First-principles data

Ag2BiCu4O8(110) surface (Cmmm) by DFT (r2SCAN) -> E_ads of OOH (r2SCAN) 4.25 eV